First-principles data

Calculations on an O atom (bonded to 1 In, 1 Ga and 1 Zn; 3.34 Å from the defect) at an O vacancy holding two H (charge 0; as two H on metals; the missing O was bonded to 3 In and 1 Zn; nearest metals Zn at 1.9 Å, In at 2.2 Å, In at 2.2 Å, In at 2.3 Å and Zn at 3.0 Å) in amorphous InGaZnO4 with LAK on r2SCAN geometries (remark: such values missed their lab check; a learned potential made the glass) yield a ¹⁷O QCC (C_Q) of 4.52 MHz.
With LAK on r2SCAN geometries, we obtain for an O atom (bonded to 2 In, 1 Ga and 1 Zn; 3.21 Å from the defect) at an O vacancy holding two H (charge +2; as one H on metal and a hydroxyl; the missing O was bonded to 1 In and 2 Ga; nearest metals Ga at 2.0 Å, In at 2.0 Å, Ga at 2.5 Å, Zn at 3.5 Å and Ga at 3.5 Å) in a-InGaZnO (In:Ga:Zn = 2:3:1) (remark: such values missed their lab check; a learned potential made the glass) a ¹⁷O QCC (C_Q) of -2.74 MHz.
With DFT-r2SCAN, we obtain for an O atom (bonded to 2 In and 1 Zn; 2.56 Å from the defect) at interstitial H (charge -1; as H on metal; nearest metals In at 2.1 Å, In at 2.2 Å, In at 2.2 Å, In at 2.9 Å and Zn at 2.9 Å) in amorphous In-Ga-Zn oxide (In:Ga:Zn = 5:1:6) (remark: such values missed their lab check; a learned potential made the glass; usually not the lowest form at this charge) a ¹⁷O QCC (C_Q) of 5.26 MHz and an EFG asymmetry parameter η of 0.45.
With r2SCAN with semicore states, we obtain for an O atom (bonded to 1 Ga and 3 Zn at 1.87 to 2.12 Å) in a-InGaZnO (In:Ga:Zn = 1:3:2) (quenched structure 4, no defects) (remark: such values missed their lab check; a learned potential made the glass) a ¹⁷O QCC (C_Q) of 1.79 MHz.